{"formula": "Mg-Cu-Zn compound MgCuZn", "sg": "Imma, orthorhombic", "case": "substitutional Cd on the Mg site (CdMg), 25% Cd", "xc": "PBE", "average DOS within approximately ±0.4 eV of the Fermi level [states/eV per atom]": 0.230}
{"formula": "Zn2CaAsSb", "sg": "P3m1, trigonal", "xc": "r2SCAN", "average DOS within approximately ±0.4 eV of the Fermi level [states/eV per atom]": 0.029}
{"formula": "La-Ac compound LaAc", "sg": "P4/mmm, tetragonal", "xc": "r2SCAN", "average DOS within approximately ±0.4 eV of the Fermi level [states/eV per atom]": 1.591, "Voigt–Reuss–Hill shear modulus [GPa]": 12.74, "polycrystalline Young's modulus (Hill) [GPa]": 32.26, "longitudinal wave velocity of the polycrystalline aggregate [km/s]": 2.335}
{"formula": "TaSiC2", "sg": "P63mc, hexagonal", "case": "substitutional In on the Si site (InSi), 1 in 8", "xc": "rSCAN", "average DOS within approximately ±0.4 eV of the Fermi level [states/eV per atom]": 0.294}
{"formula": "hafnium zirconium titanium nitride Hf2ZrTi4N7", "sg": "I4mm, tetragonal", "xc": "PBE", "average DOS within approximately ±0.4 eV of the Fermi level [states/eV per atom]": 0.378}
{"formula": "Hf5CN4", "sg": "Immm, orthorhombic", "xc": "PBE", "average DOS within approximately ±0.4 eV of the Fermi level [states/eV per atom]": 0.269}
{"formula": "TaW5Mo2", "sg": "Pm", "case": "neutral W vacancy (next to 1 Mo, 1 Ta and 6 W), 32-atom cell", "xc": "r2SCAN", "average DOS within approximately ±0.4 eV of the Fermi level [states/eV per atom]": 0.492}
{"formula": "hafnium aluminum germanide Hf8Al3Ge", "sg": "P422, tetragonal", "xc": "PBEsol", "average DOS within approximately ±0.4 eV of the Fermi level [states/eV per atom]": 0.831}
{"formula": "HfSeTe", "case": "sheet", "xc": "MS2", "average DOS within approximately ±0.4 eV of the Fermi level [states/eV per atom]": 0.206}
{"formula": "VWS2Se2", "sg": "P-6m2, hexagonal", "xc": "PBE+D3(BJ)", "average DOS within approximately ±0.4 eV of the Fermi level [states/eV per atom]": 0.276, "DOS spin polarization near EF [%]": -9.70, "largest atomic spin magnetic moment [Bohr magnetons]": 0.771}
{"formula": "tantalum tungsten sulfide TaWS4", "case": "sheet", "xc": "PBEsol", "average DOS within approximately ±0.4 eV of the Fermi level [states/eV per atom]": 0.409}
{"formula": "hafnium tantalum niobium nitride HfTaNb2N4", "sg": "P3m1, trigonal", "case": "neutral Nb vacancy defect (VNb) (site 2 of 2), 32-atom cell", "xc": "PBEsol", "average DOS within approximately ±0.4 eV of the Fermi level [states/eV per atom]": 0.290}
{"formula": "Al2Mo4CN", "sg": "P-3m1, trigonal", "xc": "PBEsol", "average DOS within approximately ±0.4 eV of the Fermi level [states/eV per atom]": 0.756}
{"formula": "B20 AlPt", "case": "substitutional Zn on the Al site (ZnAl), 1 in 16", "xc": "PBE", "remark": "doubtful", "average DOS within approximately ±0.4 eV of the Fermi level [states/eV per atom]": 0.244}
{"formula": "Mo2Cr2CN3", "sg": "P3m1", "xc": "SCAN", "average DOS within approximately ±0.4 eV of the Fermi level [states/eV per atom]": 0.485}
{"formula": "LiBC5", "sg": "Amm2, orthorhombic", "case": "neutral C vacancy defect (VC) (site 1 of 3), 28-atom cell", "xc": "WC", "average DOS within approximately ±0.4 eV of the Fermi level [states/eV per atom]": 0.101}
{"formula": "Pd-Bi compound PdBi", "sg": "P63/mmc, hexagonal", "case": "substitutional Pb on the Bi site (PbBi), 1 in 16", "xc": "PBEsol", "average DOS within approximately ±0.4 eV of the Fermi level [states/eV per atom]": 0.516}
{"formula": "ordered Ta3Sn0.5Ge0.5", "sg": "Pm-3, cubic", "xc": "LDA", "remark": "doubtful", "average DOS within approximately ±0.4 eV of the Fermi level [states/eV per atom]": 0.897}
{"formula": "Pt-Ag-Au compound PtAg2Au3", "sg": "P4mm, tetragonal", "xc": "LDA", "average DOS within approximately ±0.4 eV of the Fermi level [states/eV per atom]": 0.358}
{"formula": "alpha′-InAg3", "sg": "Pm-3m, cubic", "xc": "LDA", "remark": "doubtful", "average DOS within approximately ±0.4 eV of the Fermi level [states/eV per atom]": 0.340}
{"formula": "CoPtO2 delafossite", "case": "neutral Pt-on-Co antisite defect (PtCo), 28-atom cell", "xc": "PBEsol", "remark": "doubtful", "average DOS within approximately ±0.4 eV of the Fermi level [states/eV per atom]": 0.298}
{"formula": "WTa2CN2", "sg": "Pm, monoclinic", "xc": "LAK", "average DOS within approximately ±0.4 eV of the Fermi level [states/eV per atom]": 0.134}
{"formula": "tantalum niobium nitride TaNbN", "sg": "P3m1, trigonal", "case": "substitutional vanadium on the Ta site, 1 in 9", "xc": "PBE", "average DOS within approximately ±0.4 eV of the Fermi level [states/eV per atom]": 0.443}
{"formula": "SrAg4SbBi", "sg": "R3m, rhombohedral", "case": "substitutional Cd on the Ag site (CdAg) (next to 9 Ag, 1 Bi, 3 Sb and 1 Sr), 1 in 16", "xc": "PBEsol", "average DOS within approximately ±0.4 eV of the Fermi level [states/eV per atom]": 0.206}
{"formula": "Ga2NP", "sg": "R3m, rhombohedral", "xc": "PBE", "remark": "doubtful", "average DOS within approximately ±0.4 eV of the Fermi level [states/eV per atom]": 0.065}
{"formula": "ordered Ta0.5Nb0.5Al3", "sg": "C2/m, monoclinic", "case": "neutral Al vacancy defect (VAl) (next to 8 Al, 3 Nb and 1 Ta), 24-atom cell", "xc": "PBE", "average DOS within approximately ±0.4 eV of the Fermi level [states/eV per atom]": 0.384}
{"formula": "Si3CGe2", "sg": "I-4m2, tetragonal", "xc": "SCAN", "average DOS within approximately ±0.4 eV of the Fermi level [states/eV per atom]": 0.081}
{"formula": "ThNi2Ge2", "sg": "I4/mmm", "case": "under +0.75% of biaxial strain in the (001) plane (on the ordered crystal's own axes)", "xc": "AM05", "average DOS within approximately ±0.4 eV of the Fermi level [states/eV per atom]": 0.635}
{"formula": "Rh-Ni-Al compound RhNi5Al6", "sg": "P4/mmm, tetragonal", "case": "substitutional Si on the Al site (SiAl) (site 1 of 3), 16.7% Si", "xc": "r2SCAN", "average DOS within approximately ±0.4 eV of the Fermi level [states/eV per atom]": 0.335}
{"formula": "Si4C3Ge", "sg": "Amm2, orthorhombic", "xc": "optB86b-vdW", "average DOS within approximately ±0.4 eV of the Fermi level [states/eV per atom]": 0.107}
{"formula": "ordered Sn0.25Ge1.75C", "sg": "P3m1, trigonal", "case": "substitutional P on the C site (PC) (site 3 of 4), 25% P", "xc": "LDA", "average DOS within approximately ±0.4 eV of the Fermi level [states/eV per atom]": 0.279}
{"formula": "Ti-Cu-Al compound TiCuAl4", "sg": "I4/mmm, tetragonal", "xc": "PBE", "remark": "doubtful", "average DOS within approximately ±0.4 eV of the Fermi level [states/eV per atom]": 0.747}